{"formula": "Ca3AuN", "sg": "Pm-3m", "xc": "PBEsol", "calculated band gap [eV]": 0.00}